The hydrogen-sulfur pair (Hᵢ–S_Si) in silicon (net magnetization 0 μB (q = +1), 1 μB (q = 0)) was studied in HISS (remark: depends on the cell's size; from an extrapolated curve; such barriers missed their lab check, and real ones can be far lower), where its classical barrier to electron trapping by the defect in charge state +1, from configuration-coordinate curves equals 0.00 eV. A vacancy of N next to a vacancy of Si in β-Si3N4 (P63/m) (on the N site with 3 Si neighbours at a mean 1.73 Å, net spin 0 μB at charge -1 and 1 μB at charge -2, in a metastable form at charge -1) was studied in HSE06 (remark: a lower electronic state was found; one charge is never the lowest (negative U); such barriers missed their lab check, and real ones can be far lower), where its classical h⁺ capture barrier (CCD curve crossing, q_initial = -2) equals 0.07 eV and its hole capture barrier from Marcus theory (initial charge state -2) equals 0.05 eV. A sulfur-for-oxygen substitution (S_O) in monoclinic hafnium oxide (O site with 3 Hf ligands, mean bond length 2.08 Å, net spin moment 0 μB when the charge is +6 and 1 μB when it is +5, metastable geometry at charge +5) was studied in DD-r2SCAN (remark: it has rearranged away from the named sites; the same atoms are lower as another defect; one charge is never the lowest (negative U); an unsure charge correction; the carrier changes its orbital on the way; the host also self-traps holes; such barriers missed their lab check, and real ones can be far lower), where its classical h⁺ capture barrier (CCD curve crossing, q_initial = +5) equals 0.03 eV and its hole capture barrier from Marcus theory (initial charge state +5) equals 0.11 eV. A sulfur-for-oxygen substitution (S_O) in α-alumina (net magnetization 0 μB (q = +4), 1 μB (q = +3)) was studied in HISS (remark: it has rearranged away from the named sites; one charge is never the lowest (negative U); an unsure charge correction; the carrier changes its orbital on the way; from an extrapolated curve; such barriers missed their lab check, and real ones can be far lower), where its classical barrier to electron trapping by the defect in charge state +4, from configuration-coordinate curves equals 0.99 eV. Within HISS, a substitutional nickel impurity (Ni_Ge) in germanium (net magnetization 1 μB (q = -1), 2 μB (q = -2)) (remark: the spin is unsure; from an extrapolated curve; such barriers missed their lab check, and real ones can be far lower) is found to have a classical h⁺ capture barrier (CCD curve crossing, q_initial = -2) of 0.49 eV. Within HSE06, a fluorine-for-oxygen substitution (F_O) in α-quartz silica (net magnetization 0 μB (q = +1), 1 μB (q = 0)) (remark: one charge is never the lowest (negative U); one vibration describes it poorly; from an extrapolated curve; such barriers missed their lab check, and real ones can be far lower) is found to have a classical barrier to electron trapping by the defect in charge state +1, from configuration-coordinate curves of 0.35 eV, a Marcus barrier for electron capture in charge state +1 of 0.09 eV and a hole capture barrier from Marcus theory (initial charge state 0) of 0.29 eV. Sc on Ga's site next to a vacancy of Ga in wurtzite GaN (P63mc) (net spin 1 μB at charge -2 and 0 μB at charge -3) was studied in HISS (remark: such barriers missed their lab check, and real ones can be far lower), where its classical barrier to electron trapping by the defect in charge state -2, from configuration-coordinate curves equals 0.17 eV, its Marcus barrier for electron capture in charge state -2 equals 0.19 eV and its hole capture barrier from Marcus theory (initial charge state -3) equals 1.22 eV. A cobalt-for-gallium substitution (Co_Ga) in IGZO (P2/m) (ordered cation arrangement, net magnetization 3 μB (q = +1), 4 μB (q = 0)) was studied in HSE06 (remark: the spin is unsure; such barriers missed their lab check, and real ones can be far lower), where its classical barrier to electron trapping by the defect in charge state +1, from configuration-coordinate curves equals 0.49 eV.